Task: estimate the LDA result for La2NiHgO6 in R-3.
Answer: calculated E_g 1.0 eV

Task: estimate the rSCAN result for SrO2 (strontium peroxide) in I4/mmm (at 6 GPa).
Answer: calculated direct gap E_g,dir 3.362 eV

Task: estimate the SCAN+rVV10 result for Mo2VSi2 in P4/mbm.
Answer: calculated E_g 0.0 eV

Task: estimate the r2SCAN result for Ba6Cr3O14 in P3 (on the lattice of Ba6Mo3O14).
Answer: mean nearest-neighbor separation 1.990 Å and average distance from the Cr site to its first coordination shell 1.794 Å